silicon(IV) oxide [C2/m], point defect Bᵢ by DFT-r2SCAN (remark: with the framework broken) => Eb of one added B atom -3.63 eV
Cd₄TeSe₃ [Pmm2] by DFT-HSE06 => calculated minimum direct energy gap 1.25 eV, calculated electronic band gap Eg with SOC included 1.11 eV
Ti₄GeN₂ [Cmcm], point defect Heᵢ by DFT-r2SCAN => Eb of one added He atom -3.62 eV, relaxation volume of one He interstitial 3.9 Å3, net spin moment change of the simulation cell after inserting one helium atom 0.00 Bohr magnetons
yttrium gallium nitride (YGaN₂) [Pna2₁] by DD-r2SCANH with spin-orbit coupling => calculated energy band gap 4.0 eV
barium zinc oxide (BaZn₂O₃) [Cmc2₁] by DFT-r2SCAN => elastic shear modulus 30 GPa, Young modulus 83 GPa
CaPtTeO₆ [P312] by DFT-r2SCAN => D_calc 6.47 g/cm³, energy above the lowest-energy combination of other phases -53 meV atom⁻¹, cohesion energy 4.58 eV atom⁻¹
V₅Ge₃B(11-20) slab [P6₃/mcm] by DFT-r2SCAN => surface energy per unit area 2.0 J/m²
Ti₆VGa₅ intermetallic [P2/m], (001)-oriented surface by DFT-r2SCAN => meta-GGA (r2SCAN) adsorption energy for *F -2.137 eV
Zn₂Ge₂SbP₃ [C2] by r2SCAN+rVV10 => B0 77 GPa
VTeS [C2/m] by r2SCAN+rVV10 => E_form -0.8 eV atom⁻¹
thallium yttrium nitride (TlY₃N₂) [P6₃/mmc] by DFT-r2SCAN => total magnetic moment per atom 0.0 μ_B/atom
zirconium iridium nitride (Zr₃IrN) [Cmcm], (130)-oriented surface by DFT-r2SCAN => surface energy per unit area 1.8 J/m²